First-principles data

As1 Gd1 Ni1 (P6_3/mmc) by PBEsol+DMFT (remark: 4f levels left out) -> theoretical E_g 0.0 eV
Br6 Cs2 Ru1 (Fm-3m) by OFR2 -> theoretical E_g 0.0 eV
Ge1 Hf1 Mo1 (Pnma) by DFT-LDA -> theoretical E_g 0.0 eV
Al1 Bi1 Hf1 (P4/nmm) by DFT-LDA -> theoretical E_g 0.0 eV
Cu1 Pt1 Ta1 Zn1 (F-43m) by rSCAN -> theoretical E_g 0.0 eV
Cr1 Fe1 V4 (P4/mmm), +1% isotropic strain within the (001) plane by HSE06 hybrid DFT -> theoretical E_g 0.0 eV
Lu3 Mg1 O1 (Pm-3m), +3% (111) biaxial strain, out-of-plane dimension fixed by HSE06 hybrid DFT -> theoretical E_g 0.0 eV
Cd2 Mg1 Se4 Zn1 (P-42m) by HSE06 hybrid DFT -> theoretical E_g 2.1 eV
SrAgSCl (P4/nmm), +2.4% uniaxial strain along [001], other dimensions held by HSE06 hybrid DFT -> theoretical E_g 2.1 eV
wurtzite MgSe (P63mc), +1.5% uniaxial strain along [1-100] by HSE06 hybrid DFT -> theoretical E_g 3.6 eV; vs observed: unstrained MgSe (zincblende, F-43m): band gap = 4.0 eV
Cd1 Pb4 S3 Se2 (I4mm) by DD-r2SCANH -> theoretical E_g 0.8 eV
Li2 Pb1 S2 Se2 Sn1 (C2) by HSE06 hybrid DFT -> theoretical E_g 2.6 eV